Calculated properties

Mg4CdO5 in I4/m, Cu dopant on a Cd site, 1 in 4 / PBEsol+U / total magnetization of the cell: 1 μ_B / max. atomic spin moment ms: 0.720 μ_B
Al4TeSeS2 in P3m1, P substituting for S (site 1 of 2), 1 in 8 / PBE+D3(BJ) (remark: doubtful) / total magnetization of the cell: 0.313 μ_B / max. atomic spin moment ms: 0.058 μ_B